Computed values

formula, space group, case, method, remark, result
Rb2KInBr4, "P2/m, #10", -, hybrid DFT (HSE06), -, calculated electronic band gap 3.88 eV
BaSrS2O6, R-3, -, r2SCAN+D4, -, volume per atom 16.8 Å³/atom
TaFePtPd, "I-4m2, #119", under biaxial strain of +1% in the (001) plane, DFT (PBEsol), without LO-TO splitting, highest optical phonon frequency at Γ 186 cm⁻¹
YSeCl, F-43m, -, DFT (PBEsol), doubtful, hole conductivity effective mass (directional harmonic mean) 0.656 m0